gas-phase reaction Hf(NMe2)3(OAc) → Hf(NMe2)3 + OAc
functional: PBE0-D3(BJ)
shortest Hf-O separation between the reactant's central atom and its leaving ligand: 2.223 Å
maximum Hf–O bond distance to the dissociating ligand in the undissociated reactant: 2.242 Å
total Wiberg-Mayer bond order to the leaving ligand: 0.78
sum of Bader atomic charges over the leaving ligand in the reactant: -0.75 e
bond snapping energy (electronic, unrelaxed fragments): 589 kJ mol⁻¹